Simulation summary

hexagonal CuRu₂ (P6̄m2), at the lattice parameters of Ru₂Rh by rSCAN => net magnetic moment 0.17 μB per atom
orthorhombic ordered Ge₀.₅Si₂.₅C (Amm2), under 1.5 GPa by vdW-DF3-opt2 => density of states within about 0.2 eV of the Fermi level 0.110 states/eV per atom
TiTa2 (I4/mmm), on the lattice of TiV2 by N12 => calculated band gap 0.00 eV
SiGe3 (R-3m) by r²SCAN => volume 22.1 Å³ per atom
orthorhombic CoFe (Amm2) by HSE (remark: doubtful: it relaxed to a cell whose proportions differ from the given one's by over 8%) => net magnetic moment 2.54 μB per atom [lab value: CoFe (Pm-3m): saturation moment per atom = 2.5 μB (0 K)]
rhombohedral SnRb₄P₂ (R3̄m) by SevenNet-0 (machine-learned potential) => formation energy -0.30 eV per atom
tetragonal Ru₂YP₂ (I4/mmm) by r²SCAN => volume 15.6 Å³ per atom
tetragonal PdZr₈ (I4/mmm), at the lattice parameters of Ta₈Pd by PET-MAD-S 1.6 (machine-learned potential) (remark: without LO-TO splitting) => highest zone-center phonon frequency 243 cm⁻¹
triclinic CuSc₃O₆ (P1̄) by GGA-PBEsol => lowest optical phonon at the zone centre (negative if imaginary) 146.7 cm⁻¹
tetragonal Al₂MgSe₄ (I4̄) by PET-OMat-S (machine-learned potential) => shear modulus (Hill average) 19.92 GPa, Young's modulus (Hill average) 49.87 GPa, elastic constant C11 50.01 GPa, elastic constant C12 20.85 GPa, elastic constant C13 27.66 GPa, elastic constant C33 49.58 GPa
zinc blende ZnTe, [111] axis strained uniaxially by -0.8% by DD-r²SCANH => calculated smallest direct gap 2.475 eV [lab value: unstrained ZnTe (sphalerite, F-43m): band gap = 2.25 eV (at Γ)]
orthorhombic YScN₂ (Pmmn) by GGA-PBEsol => shear modulus (Hill average) 139.2 GPa, Young's modulus (Hill average) 334.8 GPa, Poisson's ratio (Hill average) 0.203, longitudinal speed of sound in a polycrystal 8.414 km/s, transverse speed of sound in a polycrystal 5.137 km/s, elastic Debye temperature 723.1 K